Calculated properties

According to PBEsol, perovskite (CaTiO₃)_8 containing 1 Ca-site La and 1 Ti-site Al (one quasi-random cell, stress-free, space group P1) (remark: not checked against measurements) has a frequency of the lowest optical mode at Γ in the 40-atom cell without LO-TO splitting of 45 cm⁻¹ and an ω_max(Γ) (optical modes, 40-atom cell, no LO-TO splitting) of 800 cm⁻¹.
At the r²SCAN ΔSCF level, As on Si's site next to interstitial N in diamond cubic Si in Fd-3m (charge 0, atom: N with 3 Si at 1.71 to 1.80 Å, part of the defect) (remark: such values missed their lab check; one k-point can split like atoms by about 0.3 eV) shows a N 1s core-level shift with respect to N_Si in the -1 charge state of -0.60 eV, an initial-state component of the N 1s XPS chemical shift, referenced to nitrogen substituting for silicon in the -1 charge state of -0.82 eV and a final-state relaxation contribution to the N 1s BE shift (reference: N on the Si sublattice at charge -1) of 0.22 eV.
At the BEEF-vdW + harmonic transition-state theory on rescaled rev-vdW-DF2 geometries and vibrations level, outward diffusive transport of carbon at the aluminum termination of θ-CuAl₂(001) (1.4 C atoms/nm², from its most stable site 2.15 to 4.3 Å deep to that up to 2.15 Å deep) (remark: not checked against measurements) shows a log₁₀ rate constant (s⁻¹) at 200 °C of 7.5, a log₁₀ rate constant (s⁻¹) at 300 °C of 8.5 and a log₁₀ rate constant (s⁻¹) at 400 °C of 9.1.
According to HSE06 on r²SCAN geometries, an O atom (bonded to 2 In and 1 Ga; 2.70 Å from the defect) at interstitial H (charge -1; as H on metal; nearest metals In at 1.9 Å, In at 2.0 Å, In at 2.2 Å, Zn at 2.9 Å and Ga at 3.2 Å) in amorphous In-Ga-Zn oxide (In:Ga:Zn = 2:2:1) (remark: such values missed their lab check; a learned potential made the glass; usually not the lowest form at this charge) has a ¹⁷O quadrupole coupling C_Q (eQV_zz/h) of 5.00 MHz.
At the r²SCAN-D4//ωB97X-D3(BJ) level, the gas-phase oxidative addition Rh(C2H4)Cp + SiH2Cl2 → Rh(SiH2Cl)(C2H4)CpCl (remark: the same calculation in ωB97M-V missed its lab check on transition metals' reaction enthalpies) shows a heat of reaction ΔH at 298 K of -139.4 kJ/mol.
According to r²SCAN+rVV10, GaEt3 adsorbed on Si0.5Ge0.5(100)-(2×1), with one Cl on each dimer atom (coverage 0.82 per nm², intact) (remark: one random arrangement of the alloy; at best metastable, as a reacted form is lower in r2SCAN+rVV10) has a closest bonding distance of adsorbate Ga to surface Cl of 2.90 angstrom and a largest change in Ga–C bond distance upon adsorption of 0.011 angstrom.
According to r²SCAN-D4//PBE0-D3(BJ), the gas-phase reaction Al(NEt2)3 → AlH(NEt2)2 + EtN=CHMe (remark: not checked against measurements; the saddle lies below the separated products) has an enthalpy of activation at 298 K (one step) of 137.9 kJ/mol.
At the optB88-vdW//rev-vdW-DF2 level, the reaction 4 MoOCl3(g) → Mo(s) + 3 MoCl4(g) + 2 O2(g) (remark: this method missed its lab check, putting depositions too far uphill) shows a reaction energy without zero-point or thermal corrections of 10.16 eV, a reaction free energy ΔG(T = 200 °C, pi = 1 bar for each gas) of 9.85 eV, a reaction free energy ΔG(T = 300 °C, pi = 1 bar for each gas) of 9.79 eV and a reaction free energy ΔG(T = 400 °C, pi = 1 bar for each gas) of 9.74 eV.
According to rev-vdW-DF2, Au on S's site in free-standing monolayer 2H-WS2 has a thermodynamically stable charge state with the Fermi level at mid-gap of 0.00 e.
According to r2SCAN, NiAl in Pm-3m (in tension along [100], other stresses relaxed) (remark: past the first instability in r2SCAN) has a true stress at 55% tensile strain of 43.7 GPa, a true stress at 57.5% tensile strain of 44.3 GPa, a true stress at 60% tensile strain of 44.6 GPa, a true stress at 62.5% tensile strain of 44.6 GPa, a true stress at 65% tensile strain of 44.1 GPa and a true stress at 67.5% tensile strain of 43.5 GPa.
At the HISS level, an O dangling bond (backed by two Hf) with Cl in place of the O near the interface of amorphous HfO2 on monolayer WS2 (1.4 Å into the amorphous HfO2 from interface 2) (remark: one site in one model; not checked against measurements) shows a passivation reaction energy (negative if exothermic) exchanging atoms with Cl2 molecules and O2 molecules (Fermi level at mid-gap of monolayer WS2) of -0.06 eV.
At the r²SCAN+rVV10 level, the reaction N-SiCl3* + H → N-SiCl2* + HCl (ligand's removal by a hydrogen atom; following N-H* + SiCl4 → N-SiCl3* + HCl; the grafted Si is bonded to one NH of the surface) on (0001) surface of β-Si₃N₄ covered by 6.0 NH₂ and 6.0 NH per nm² (1.50 nm² cell) shows a R(H-Cl) in the transition-state geometry, new bond of 1.49 angstrom, a TS bond length of the Si–Cl bond that is cleaved of 2.39 angstrom and a lower-bound estimate of the transition structure's imaginary frequency of 300 cm⁻¹.
At the LC-ωPBE-D3(BJ)/SMD//B3LYP-D4 level, the aqueous GeH(GeH₃)₂-H + OH⁻ reaction (Ge–H scission in a cluster model of Ge) (3 further explicit waters, etchant at 1 mol/L, direct path with no adduct) (remark: this method missed its lab check; rough, as its top isn't a saddle; ωB97M-V's barriers for Ge and SiGe are far above those from measured etch rates) shows a Gibbs free energy of activation ΔG‡ at 25 °C for the greatest climb from the reactants or any previously reached minimum of 126.7 kJ/mol and a log10 of the per-bond transition state theory rate in s⁻¹ at 25 °C in 1 M etchant of -9.4.
At the HSE06 level, Al_Hf in an MIM capacitor (orthorhombic Hf₀.₅Zr₀.₅O₂ insulator, TiN(111) electrodes) (7.7 Å from the electrode's outer plane at interface 2, in the orthorhombic Hf0.5Zr0.5O2, at a site bonded to 7 O, 6.3×10¹³ per cm²) (remark: one site in one model; run without spin; a hybrid's energy for a metal is a doubtful reference; not checked against measurements) shows a formation enthalpy at the electrode's Fermi energy, relative to fcc Al and hcp Hf metals of 1.63 eV.
At the r²SCAN ΔSCF on r²SCAN+rVV10 geometries level, a surface Si atom (bonded to 3 O, and to C of the adsorbate; 1.0 Å below the adsorbate-free surface's top heavy atom) beside reacted CF2 (turned into CHF2O (with OH from the slab, on Si)) on alpha-quartz SiO₂(0001) bearing 9.7 geminal silanol groups per square nanometer (coverage 0.70 per nm²) (remark: its lab check passed, but had no case like this; other products may be lower) shows an EB(Si 2p3/2) (adsorbate-free surface E_vac = 0, calibrated to one experimental line) of 108.28 eV, a Si 2p3/2 binding energy shift relative to the substrate peak of -0.41 eV, an initial-state term of ΔEB(Si 2p3/2) relative to the substrate line of -0.35 eV and a final-state term of ΔEB(Si 2p3/2) relative to the substrate peak of -0.06 eV.
According to r²SCAN+rVV10, tetragonal (P42/nmc) ZrO2 with La on 3.12% of the cation sites and Cl on 1.56% of the anion sites (stress-free, one quasi-random Zr31LaO63Cl cell) (remark: the tetragonal cell is distorted, and is tetragonal only on average) has a CN_eff(La) of 7.8, an average bond length of La of 2.413 angstrom, a CN_eff(Zr) of 6.3, an average bond length of Zr of 2.144 angstrom, a CN_eff(O) of 3.2 and an average bond length of O of 2.149 angstrom.